Computed values

Fe10Co2P5 (space group No. 12) / r²SCAN / volume 11.4 Å³ per atom
ThAgPO (space group No. 129) / r²SCAN / volume 17.4 Å³ per atom
ZrCo4Pt (space group No. 216) / r²SCAN / volume 13.1 Å³ per atom
K2U3O9 (space group No. 99) / r2SCAN+U / volume 16.6 Å³ per atom